Simulation summary

- polar orthorhombic (Pca21) HfO2 with V on 3.12% of the cation sites and N on 1.56% of the anion sites, stress-free, one quasi-random Hf31VO63N cell, uniform polarization reversal with oxygen crossing the cation planes, through Pbcm: r2SCAN+rVV10 (remark: this method missed its lab check; real films switch at far lower fields) ideal coercive field from the steepest point of the switching energy profile, forward 16.6 MV/cm, intrinsic coercive field from the maximum slope of the switching path, backward 16.6 MV/cm
- Br-terminated Si(001)-(2×1) except at the reaction site, reaction GeH4(g) → GeH3* + H* (dissociative adsorption) at the two atoms of one dimer (bare Si and bare Si), 2.36 nm² cell: HSE06-D3(BJ)//r2SCAN+rVV10 (remark: not checked against measurements) adsorption energy prior to reaction, negative for binding -0.75 eV, overall reaction energy, from the separated reactants to the product -2.59 eV
- hydroxylated (101) face of α-cristobalite SiO2 with 4.9 OH nm⁻² present as single silanols, band of the Hf-Cl stretch of Cl bonded to Hf (the higher in wavenumber of 2 such; one mode per cell) at the reacting site after the step O-HfCl3* + N2H4 → O-HfCl2(NHNH2)* + HCl (earlier: HfCl4 binds at O-H and loses Cl as HCl), 1.6 nm² cell: rev-vdW-DF2 (remark: such values missed their lab check in r2SCAN+rVV10; the product may have lower forms; less sure, as it couples to atoms that were held) band position (harmonic approximation) 353 cm-1
- aqueous cleavage of the B-N bond of B(NH2)(OH)-NHB(NH2)2 (a cluster model of boron nitride) by HF2⁻, 3 further explicit waters, etchant at 1 mol/L, associative path: ωB97M-V/SMD//B3LYP-D4 (remark: this method missed its lab check) Gibbs free energy barrier at 25 °C (largest rise from the reactants or any preceding minimum) 52.9 kJ mol⁻¹, log10 of the per-bond transition state theory rate in s⁻¹ at 25 °C in 1 M etchant 3.5, dilute-limit log k at 25 °C (k = second-order Eyring rate constant per bond in M⁻¹ s⁻¹) 3.5
- bare (0001) face of ruthenium, reaction HfCp(NMe2)3 → C11H22HfN3* + H* (by C-H scission; HfCp(NMe2)3 = (cyclopentadienyl)tris(dimethylamido)hafnium) at a full inhibitor layer of N,N-dimethylaniline (bound by PhNMe2 → C8H10N* + ½ H2; 1.9 per nm²), 1.57 nm² cell: r2SCAN+rVV10 C–H distance between the reacting atoms in the transition state 2.03 Å, H–Ru distance between the reacting atoms in the transition state 1.71 Å, C–Ru distance between the reacting atoms in the transition state 3.05 Å
- rutile TiO2 with 1 Ge for Ti in 8 formula units, (101) film clamped to the lattice of MoO2, space group P1, the ideal rutile cell's axes: r2SCAN+rVV10 (remark: not checked against measurements; undoped rutile TiO2 comes out much too soft; includes local shifts around the defects) average polar displacement of Ti along a 0.016 Å, site-averaged Ti polar displacement δ_b 0.028 Å, average polar shift of Ti in the c direction 0.002 Å
- cubic perovskite SrNbO3 (Pm-3m), r2SCAN structure: r2SCAN ρ₀λ product (constant mean free path approximation) 14.8 ×10⁻¹⁶ Ω m²
- rutile GeO2 (P42/mnm), vacancy of Ge, charge 0, spin 1, about Cs symmetry, nucleus: O with 1 O at 1.23 Å, part of the defect and with the most spin: r2SCAN on HSE06 geometries (remark: a lower, rearranged state exists; the state is in doubt; the ground state is unsure) ¹⁷O NQCC -8.64 MHz, site spin magnetisation (Voronoi-cell integration) 1.147 electrons
- amorphous HfO2 between W(110) electrodes with 6.2 more O per nm², O atom (bonded to 2 W at 2.15 to 2.16 Å and 2 Hf at 2.21 to 2.35 Å; 1.6 Å into the amorphous HfO2 from the electrode's outer plane) in a stack: PBEsol ΔSCF on r2SCAN geometries (remark: atoms' shifts narrowly missed their lab check; one small model of the interface; the stack has a lower, rebuilt form; the shift's zero is unsure by a few tenths of an eV) core-level shift (CLS) of O 1s from its mean binding energy in amorphous HfO2 between 3 and 5.5 Å from the metal -0.33 eV, initial-state O 1s CLS relative to the average line 3 to 5.5 Å into the amorphous HfO2 from the metal 0.38 eV, final-state contribution to the O 1s core-level shift relative to the mean line in amorphous HfO2 3 to 5.5 Å from the metal -0.71 eV
- substitutionally doped TiO2 (α-PbO2 prototype, 8 formula units) with Pb occupying 1 of the Ti sites and F occupying 2 of the O sites, lowest arrangement found, stress-free, space group P1: r2SCAN+rVV10 (remark: not checked against measurements; the α-PbO2-type cell is partly reconstructed; functionals give different forms of the α-PbO2-type cell; the α-PbO2-type cell's phonons weren't tested) mean titanium–ligand distance 1.911 Å, effective number of neighbours coordinating titanium 4.9, mean lead–ligand distance 2.374 Å, effective number of neighbours coordinating lead 5.7
- monoclinic ZrO2 (P21/c), Mg on Zr's site: HSE06 (remark: this charge state isn't settled) shortest Mg–O bond length, q = +2 1.99 Å, off-center displacement of Mg (charge state +2) 0.37 Å, shortest Mg–O bond length, q = +1 2.03 Å, off-center displacement of Mg (charge state +1) 0.45 Å, shortest Mg–O bond length, q = 0 2.06 Å, off-center displacement of Mg (charge state 0) 0.25 Å
- vacancy-compensated Be-doped wurtzite AlN (Be on 6.25% of cation sites, vacancies on 2.08% of N sites), stress-free, one quasi-random Al45Be3N47 cell, lowest unconstrained path found for polarization reversal in 48 formula units: PBEsol (remark: not checked against measurements) ferroelectric switching barrier 78.1 meV per formula unit
- the gas-phase reaction WEt6 + H2O → WEt5(OH) + C2H6: transition-state theory on ωB97M-V//PBE0-D3(BJ) (remark: not checked against measurements; the barrier from the reactants' complex may be much higher) log10(k_obs/s⁻¹) under pseudo-first-order conditions, 100 Pa co-reactant, 200 °C -4.5, log10(k_obs/s⁻¹) under pseudo-first-order conditions, 100 Pa co-reactant, 300 °C -3.3, log10(k_obs/s⁻¹) under pseudo-first-order conditions, 100 Pa co-reactant, 400 °C -2.5
- wurtzite GaN with Be on 8.33% of the cation sites and Sn on 8.33% of the cation sites, stress-free, one quasi-random Ga40Be4Sn4N48 cell: r2SCAN+rVV10 (remark: not checked against measurements) stiffened longitudinal acoustic velocity along c 7.97 km/s
- model native CuO_x surface (Cu2O(100), 5.6 bridge-bonded OH per nm²) relative to a model SiOCH surface (methylated amorphous SiO2, 2.8 Si-CH3 and 1.4 OH per nm²), initial uptake of bis(ethylcyclopentadienyl)ruthenium after the inhibitor acetylacetone (enol) (100 Pa; a full layer wherever it stays), precursor at 10 Pa: transition-state theory on HSE06-D3(BJ)//r2SCAN+rVV10 (no better than guessing on published processes) (remark: r2SCAN+rVV10 missed its lab check on sticking probabilities; first steps on ideal surfaces, not a film's selectivity; one patch of a glass that a learned potential made; the limits are for a further step that takes 1 s or no time; the slab may have a lower form; this approach missed its lab check on selectivity; uptake on SiOCH may be too high; uptake on oxidised Cu may be too low) lower bound on log₁₀(r_Cu,ox/r_SiOCH) for oxidized Cu at 150 °C -19.5, upper limit of log10 of the uptake rate on oxidized Cu over that on SiOCH at 150 °C -7.4
- B in-diffusion at θ-CuAl2(001) (Al termination), 1.4 B atoms/nm², from its most stable site up to 2.15 Å deep to that 2.15 to 4.3 Å deep: BEEF-vdW + harmonic transition-state theory on rescaled rev-vdW-DF2 geometries and vibrations (remark: not checked against measurements) decimal logarithm of the rate constant k in reciprocal seconds at 200 °C 9.5, decimal logarithm of the rate constant k in reciprocal seconds at 300 °C 10.2, decimal logarithm of the rate constant k in reciprocal seconds at 400 °C 10.6
- amorphous InGaZnO4 (cooled at 270 K/ps), Zn atom (bonded to 5 O; 3.60 Å from the defect) at interstitial H (charge +1; as a hydroxyl; nearest metals Ga at 2.4 Å, In at 2.6 Å, In at 2.8 Å, Zn at 2.9 Å and Ga at 3.1 Å): HSE06 on r2SCAN geometries (remark: such values missed their lab check; a learned potential made the glass) electric quadrupole interaction constant C_Q(⁶⁷Zn) 28.3 MHz
- In-Ga-Zn oxide (amorphous, 5:1:6 metal atomic ratio), O atom (bonded to 1 In and 3 Zn; 3.97 Å from the defect) at an O vacancy holding two H (charge +2; as one H on metal and a hydroxyl; the missing O was bonded to 2 In and 1 Ga; nearest metals Ga at 1.7 Å, In at 2.1 Å, Zn at 3.2 Å, In at 3.3 Å and Zn at 3.4 Å): LAK on r2SCAN geometries (remark: such values missed their lab check; a learned potential made the glass) C_Q (e²qQ/h) of ¹⁷O -1.60 MHz
- amorphous In-Zn oxide (In:Zn = 1:2), O atom (bonded to 1 In and 3 Zn; 2.64 Å from the defect) (the lower in coupling of 2 such) at an O vacancy holding one H (charge -1; as H on metal; the missing O was bonded to 2 In and 2 Zn; nearest metals Zn at 1.9 Å, Zn at 2.0 Å, In at 2.2 Å, In at 2.4 Å and Zn at 3.3 Å): r2SCAN (remark: such values missed their lab check; a learned potential made the glass; it may ionize in a larger cell; metals trap two of the electrons, and in HSE06 such forms are almost never as stable as charge +1) C_Q (e²qQ/h) of ¹⁷O 2.44 MHz, quadrupolar asymmetry parameter η_Q 0.33
- CH2CH adsorbate on Cu(111): rev-vdW-DF2 total net Bader charge summed over the adsorbate atoms -0.39 e, work function change upon adsorption at one adsorbate per 0.9 nm² -0.41 eV, upper end of the adsorbate's harmonic vibrational spectrum 3056 cm-1
- MoSi2(112) surface reaction MoO2Cl2* → MoOCl2* + O* (tetragonal structure, Si-terminated slab, 16.9 at./nm² of preadsorbed Si), 1.24 nm² cell: r2SCAN+rVV10//rev-vdW-DF2 (remark: the same calculation in rev-vdW-DF2 missed its lab check on clean surfaces' barriers; the layer has a lower arrangement that the search missed; the saddle has no imaginary mode on a rigid slab; the surface itself rearranges; counts from the reactant's rearranged layer; the top may be too high, as its layer is in a higher form than the reactant's; the saddle is mainly another motion than the bond's breaking; further bonds break past the saddle) transition-state energy referenced to the vapor-phase reactant -2.65 eV
- ordered Hf0.5Zr0.5O2 (Pc, no. 7), oxygen divacancy, polar orthorhombic phase, Hf and Zr in alternate (001) planes, charge +1, spin 1/2, on the O site with 1 Hf and 2 Zr at a mean 2.11 Å and the O site with 2 Hf and 2 Zr at a mean 2.19 Å, about C1 symmetry, nucleus: Hf with 7 O at 2.04 to 2.26 Å, 6.5 Å from the atom with the most spin: DD-PBE0 on HSE06 geometries site spin magnetisation (Voronoi-cell integration) 0.003 electrons
- monoclinic hafnia, La substitutional on Hf, charge -1, no free-carrier scattering, 1e20 defects/cm³, averaged over directions: PBEsol (partly with r2SCAN force constants) + T-matrix and Boltzmann transport (remark: the same calculation in r2SCAN missed its lab check on dopants that give free carriers; the host's anharmonic force constants fit less well than usual) LTC at room temperature with the defect modelled solely by its mass difference ΔM 13.0 W/mK
- bare (110) face of tungsten, HfCl4 adsorbed on a full inhibitor layer of pyridine (bound by pyridine → C5H4N* + ½ H2; 4.7 per nm²), less one molecule per cell,, 1.48 nm² cell, gas at 10 Pa: transition-state theory on r2SCAN+rVV10 (remark: not checked against measurements; the inhibitors move aside, over an unknown barrier; with estimated vibrations) log10 of the equilibrium fractional coverage by the intact molecule at 250 °C, ignoring reactions 0.0